## In-Ga-Zn oxide (amorphous, 1:2:1 metal atomic ratio), O atom (bonded to 2 In and 1 Ga; 2.89 Å from the defect) at an O vacancy holding one H (charge -1; as H on metal; the missing O was bonded to 2 In and 1 Ga; nearest metals Ga at 1.6 Å, In at 1.9 Å, In at 2.3 Å, In at 3.2 Å and Zn at 3.3 Å)
LAK on r²SCAN geometries results
remark: such values missed their lab check; a learned potential made the glass; metals trap two of the electrons, and in HSE06 such forms are almost never as stable as charge +1
quadrupole coupling C_Q of ¹⁷O: 4.92 MHz

## InGaZnO4 (amorphous, low density, 5.24 g/cm³), O atom (bonded to 1 In and 2 Ga; 3.05 Å from the defect) at an O vacancy holding one H (charge +1; as H on metal; the missing O was bonded to 2 Ga and 1 Zn; nearest metals Ga at 1.7 Å, Zn at 1.8 Å, Ga at 2.8 Å, Zn at 3.4 Å and Ga at 3.7 Å)
r2SCAN results
remark: such values missed their lab check; a learned potential made the glass; the structure isn't a minimum in HSE06; includes a lasting rearrangement of the glass
quadrupole coupling C_Q of ¹⁷O: 4.61 MHz
field-gradient asymmetry η: 0.74

## amorphous oxide of Ga and Zn in the atomic ratio 1:1, O atom (bonded to 2 Ga and 1 Zn; 3.12 Å from the defect) at an O vacancy holding one H (charge -1; as H on metal; the missing O was bonded to 1 Ga and 3 Zn; nearest metals Ga at 1.5 Å, Zn at 1.7 Å, Zn at 1.8 Å, Zn at 2.0 Å and Ga at 3.3 Å)
r2SCAN results
remark: such values missed their lab check; a learned potential made the glass; metals trap two of the electrons, and in HSE06 such forms are almost never as stable as charge +1
quadrupole coupling C_Q of ¹⁷O: 6.11 MHz
field-gradient asymmetry η: 0.68

## amorphous oxide of In and Zn in the atomic ratio 1:3, O atom (bonded to 4 Zn; 3.17 Å from the defect) at an O vacancy (charge +2; the missing O was bonded to 1 In and 3 Zn; nearest metals In at 2.1 Å, Zn at 2.3 Å, Zn at 2.7 Å, Zn at 3.1 Å and Zn at 3.2 Å)
r2SCAN results
remark: such values missed their lab check; a learned potential made the glass; the sign means little, as η is near 1
quadrupole coupling C_Q of ¹⁷O: -2.35 MHz
field-gradient asymmetry η: 0.96

## amorphous oxide of In and Ga in the atomic ratio 1:5, O atom (bonded to 3 Ga; 2.52 Å from the defect) at an O vacancy (charge 0; the missing O was bonded to 4 Ga; nearest metals Ga at 1.3 Å, Ga at 1.6 Å, Ga at 2.3 Å, Ga at 2.3 Å and Ga at 3.4 Å)
LAK on r²SCAN geometries results
remark: such values missed their lab check; a learned potential made the glass
quadrupole coupling C_Q of ¹⁷O: 5.69 MHz

## In-Ga-Zn oxide (amorphous, 1:1:2 metal atomic ratio), O atom (bonded to 1 In, 1 Ga and 2 Zn; 3.13 Å from the defect) at interstitial H (charge -1; as a hydroxyl; nearest metals Zn at 2.4 Å, Zn at 2.4 Å, Zn at 2.5 Å, Ga at 2.8 Å and In at 3.0 Å)
HSE06 on r²SCAN geometries results
remark: such values missed their lab check; a learned potential made the glass; it may ionize in a larger cell; metals trap two of the electrons, and in HSE06 such forms are almost never as stable as charge +1
quadrupole coupling C_Q of ¹⁷O: 3.57 MHz

## amorphous In-Ga-Zn oxide (In:Ga:Zn = 1:3:6), O atom (bonded to 2 In and 1 Zn; 2.92 Å from the defect) at an O vacancy holding one H (charge +1; as H on metal; the missing O was bonded to 2 In, 1 Ga and 1 Zn; nearest metals In at 1.8 Å, Zn at 2.2 Å, Ga at 2.2 Å, In at 2.5 Å and Zn at 3.4 Å)
r2SCAN results
remark: such values missed their lab check; a learned potential made the glass; includes a lasting rearrangement of the glass
quadrupole coupling C_Q of ¹⁷O: 3.54 MHz
field-gradient asymmetry η: 0.85

## amorphous In-Ga oxide (In:Ga = 1:2), O atom (neighbours Ga at 1.91 Å (which has 4 O), Ga at 1.92 Å (5 O), In at 2.18 Å (6 O); 3.41 Å from the defect) at an O vacancy (charge +2; the missing O was bonded to 4 In; nearest metals In at 2.0 Å, In at 2.2 Å, In at 2.5 Å, Ga at 3.2 Å and In at 3.5 Å)
LAK on r²SCAN geometries results
remark: such values missed their lab check; a learned potential made the glass; includes a lasting rearrangement of the glass
quadrupole coupling C_Q of ¹⁷O: 4.26 MHz
field-gradient asymmetry η: 0.47

## In-Ga-Zn oxide (amorphous, 3:2:1 metal atomic ratio), O atom (bonded to 1 In, 1 Ga and 1 Zn; 2.85 Å from the defect) at an O vacancy holding two H (charge +2; as one H on metal and a hydroxyl; the missing O was bonded to 2 In, 1 Ga and 1 Zn; nearest metals Ga at 1.9 Å, Zn at 2.4 Å, In at 2.7 Å, In at 3.0 Å and In at 3.7 Å)
LAK on r²SCAN geometries results
remark: such values missed their lab check; a learned potential made the glass
quadrupole coupling C_Q of ¹⁷O: 4.85 MHz

## amorphous In-Ga oxide (In:Ga = 1:1), O atom (bonded to 4 In at 2.18 to 2.30 Å), defect-free, quenched sample 4
LAK on r²SCAN geometries results
remark: such values missed their lab check; a learned potential made the glass
quadrupole coupling C_Q of ¹⁷O: 4.19 MHz

## amorphous oxide of Ga and Zn in the atomic ratio 1:5, O atom (bonded to 1 Ga and 2 Zn; 2.80 Å from the defect) at interstitial H (charge -1; as H on metal; nearest metals Zn at 1.7 Å, Zn at 1.8 Å, Zn at 2.6 Å, Zn at 3.3 Å and Zn at 3.3 Å)
HSE06 on r²SCAN geometries results
remark: such values missed their lab check; a learned potential made the glass; usually not the lowest form at this charge
quadrupole coupling C_Q of ¹⁷O: 4.43 MHz

## amorphous oxide of In and Zn in the atomic ratio 2:1, O atom (bonded to 2 In and 2 Zn at 1.93 to 2.39 Å), defect-free, quenched sample 1
LAK on r²SCAN geometries results
remark: such values missed their lab check; a learned potential made the glass
quadrupole coupling C_Q of ¹⁷O: 1.13 MHz

## In-Ga-Zn oxide (amorphous, 2:1:2 metal atomic ratio), O atom (bonded to 2 In and 2 Zn; 3.04 Å from the defect) at an O vacancy (charge +2; the missing O was bonded to 2 In and 1 Zn; nearest metals In at 2.3 Å, In at 2.4 Å, Zn at 2.8 Å, In at 2.8 Å and In at 3.1 Å)
r2SCAN results
remark: such values missed their lab check; a learned potential made the glass
quadrupole coupling C_Q of ¹⁷O: 1.26 MHz
field-gradient asymmetry η: 0.68

## In-Ga-Zn oxide (amorphous, 1:3:2 metal atomic ratio), O atom (bonded to 1 In, 1 Ga and 2 Zn; 2.97 Å from the defect) at interstitial H (charge -1; as H on metal; nearest metals In at 1.8 Å, Zn at 2.0 Å, In at 2.8 Å, Ga at 2.9 Å and Zn at 3.2 Å)
LAK on r²SCAN geometries results
remark: such values missed their lab check; a learned potential made the glass; usually not the lowest form at this charge
quadrupole coupling C_Q of ¹⁷O: 2.90 MHz

## amorphous In-Ga-Zn oxide (In:Ga:Zn = 3:1:1), O atom (bonded to 3 In; to 4 In without the defect; 2.84 Å from the defect) at an O vacancy holding one H (charge +1; as H on metal; the missing O was bonded to 1 In and 3 Zn; nearest metals Zn at 2.0 Å, Zn at 2.1 Å, Zn at 2.4 Å, In at 2.5 Å and In at 3.0 Å)
r2SCAN results
remark: such values missed their lab check; a learned potential made the glass
quadrupole coupling C_Q of ¹⁷O: 4.56 MHz
field-gradient asymmetry η: 0.23

## amorphous oxide of In and Zn in the atomic ratio 1:5, O atom (bonded to 1 In and 3 Zn at 1.97 to 2.16 Å), defect-free, quenched sample 1
HSE06 on r²SCAN geometries results
remark: such values missed their lab check; a learned potential made the glass
quadrupole coupling C_Q of ¹⁷O: -2.86 MHz

## amorphous oxide of In and Ga in the atomic ratio 3:1, O atom (bonded to 3 In and 1 Ga at 1.86 to 2.53 Å), defect-free, quenched sample 4
r2SCAN results
remark: such values missed their lab check; a learned potential made the glass
quadrupole coupling C_Q of ¹⁷O: 1.81 MHz
field-gradient asymmetry η: 0.76

## In-Ga-Zn oxide (amorphous, 5:1:3 metal atomic ratio), O atom (bonded to 3 In at 2.02 to 2.11 Å), defect-free, quenched sample 2
HSE06 on r²SCAN geometries results
remark: such values missed their lab check; a learned potential made the glass
quadrupole coupling C_Q of ¹⁷O: 4.55 MHz

## amorphous In-Ga-Zn oxide (In:Ga:Zn = 4:1:1), O atom (bonded to 2 In and 1 Ga at 1.91 to 2.13 Å), defect-free, quenched sample 4
LAK on r²SCAN geometries results
remark: such values missed their lab check; a learned potential made the glass
quadrupole coupling C_Q of ¹⁷O: 4.29 MHz

## In-Ga-Zn oxide (amorphous, 4:2:3 metal atomic ratio), O atom (bonded to 2 In and 1 Ga; 2.87 Å from the defect) at an O vacancy holding one H (charge +1; as H on metal; the missing O was bonded to 3 In; nearest metals In at 2.0 Å, In at 2.2 Å, In at 2.2 Å, Ga at 3.0 Å and Zn at 3.1 Å)
r2SCAN results
remark: such values missed their lab check; a learned potential made the glass
quadrupole coupling C_Q of ¹⁷O: 4.54 MHz
field-gradient asymmetry η: 0.73

## amorphous oxide of Ga and Zn in the atomic ratio 5:1, O atom (bonded to 3 Ga; 2.95 Å from the defect) at an O vacancy (charge +2; the missing O was bonded to 1 Ga and 2 Zn; nearest metals Ga at 2.3 Å, Zn at 2.9 Å, Ga at 2.9 Å, Zn at 2.9 Å and Ga at 3.3 Å)
r2SCAN results
remark: such values missed their lab check; a learned potential made the glass
quadrupole coupling C_Q of ¹⁷O: 5.50 MHz
field-gradient asymmetry η: 0.26

## In-Ga-Zn oxide (amorphous, 2:2:1 metal atomic ratio), O atom (bonded to 2 In and 1 Ga; 3.90 Å from the defect) at interstitial H (charge -1; as H on metal; nearest metals Ga at 1.6 Å, In at 1.9 Å, Ga at 2.7 Å, Zn at 3.1 Å and Ga at 3.2 Å)
HSE06 on r²SCAN geometries results
remark: such values missed their lab check; a learned potential made the glass; usually not the lowest form at this charge
quadrupole coupling C_Q of ¹⁷O: 3.99 MHz

## amorphous In2O3, O atom (bonded to 4 In at 2.08 to 2.40 Å), defect-free, quenched sample 1
r2SCAN results
remark: such values missed their lab check; a learned potential made the glass
quadrupole coupling C_Q of ¹⁷O: 4.03 MHz
field-gradient asymmetry η: 0.23

## In-Ga-Zn oxide (amorphous, 2:1:1 metal atomic ratio), O atom (bonded to 2 In and 1 Zn; 3.81 Å from the defect) at interstitial H (charge -1; as a hydroxyl; nearest metals Ga at 2.4 Å, Zn at 2.6 Å, Ga at 2.6 Å, Ga at 2.6 Å and In at 2.9 Å)
HSE06 on r²SCAN geometries results
remark: such values missed their lab check; a learned potential made the glass; the structure isn't a minimum in HSE06; metals trap two of the electrons, and in HSE06 such forms are almost never as stable as charge +1; includes a lasting rearrangement of the glass
quadrupole coupling C_Q of ¹⁷O: 5.40 MHz